DFT results

Within r2SCAN meta-GGA, Ca$_2$GaAlO$_5$ (Ima2) is found to have an oxygen 2p occupation number per atom of 5.2 and an occupied O 2p band center relative to the valence band maximum of -2.50 eV.
CaAgTaS$_4$ (Cmcm) was studied in r2SCAN+rVV10, where its calculated band-gap energy equals 2.1 eV.
Within r2SCAN+rVV10, Sb$_{16}$Se$_3$ (R-3m) is found to have an electronic density of states N(E$_F$) with SO coupling of 0.10 per eV per atom.
Within r2SCAN meta-GGA, SrCaZn (I4mm) is found to have an average Bader volume per Sr atom of 27.1 Å3, an average Bader volume per Ca atom of 24.5 Å3 and an average Bader volume per Zn atom of 49.4 Å3.